First-principles data

revTPSS run on ZnMg2BN3 (P63/mmc, no. 194) finished: theoretical band gap = 0.86 eV
GGA-PBEsol run on Li2HgSiS2Se2 (Fmm2) (remark: doubtful) finished: hole effective mass (harmonic mean over directions) = 0.970 m0
PET-OMat-S (machine-learned potential) run on Ni4In5Sn3 (P-43m) finished: atomic volume = 20.2 Å³/atom
DD-RSH-CAM run on In2AgNaS4 (I-4, no. 82), using the NaAgGa2S4 cell parameters finished: theoretical direct band gap = 3.052 eV
HSE06 run on InTiHf2C (P4/mmm, no. 123) finished: atomic volume = 17.2 Å³/atom
GGA-PBEsol run on Cd3Zn2Se3STe (Cm), +2% uniaxial strain along [010], other dimensions held finished: theoretical band gap = 0.41 eV
HSE06 run on Zn2MgSrF8 (Cmmm, no. 65) finished: lattice constant a = 6.738 Å, unit-cell edge length b = 7.072 Å, length of lattice vector c = 6.664 Å, volumetric mass density = 4.128 g/cm3, mean distance to the closest neighbouring atom = 2.060 Å, mean F–neighbor distance (2 nearest neighbors) = 2.055 Å
r²SCAN run on ScY3As3S (Amm2, no. 38) finished: density of states N(E) averaged over approximately EF ± 0.4 eV = 0.238 states/eV per atom, frequency of the highest optical mode at Γ in the computed cell = 273.0 1/cm, mixing energy relative to Sc4As3S and Y4As3S in the Cmmm structure = 23.70 meV atom⁻¹
OFR2 run on delafossite AgAlO2 (R-3m), -0.8% biaxial strain in the (0001) plane finished: theoretical direct band gap = 2.958 eV
r²SCAN run on K2LiScI5Br (Cm) finished: frequency of the highest optical mode at Γ in the computed cell = 235.0 1/cm, mixing energy relative to K2LiScBr6 and K2LiScI6 in the I4/m structure = 2.456 meV atom⁻¹
SevenNet-l3i5 (machine-learned potential) run on ordered Cd0.2Hg0.8Se0.2S0.4Te0.4 (Cm, no. 8) finished: B0 = 40 GPa
r²SCAN run on ordered Mg0.5Zn0.5SnO3 (R3, no. 146) finished: atomic volume = 11.3 Å³/atom